DFT results

At the DFT-PBEsol level, tetragonal Bi4Y5Se in #87 shows a D(E) averaged from about 0.2 eV below to about 0.2 eV above EF of 0.247 states/eV per atom, a Voigt–Reuss–Hill shear modulus of 36.39 GPa, a modulus of elasticity (Hill average) of 91.62 GPa, an elastic stiffness constant C11 of 140.4 GPa, an elastic stiffness constant C12 of 35.01 GPa and an elastic stiffness constant C13 of 15.91 GPa.
According to GAM, the (100) surface of tetragonal FeVTa6 in #139 (4.5 Å thick film) has a D(E) averaged from about 0.2 eV below to about 0.2 eV above EF of 1.529 states/eV per atom.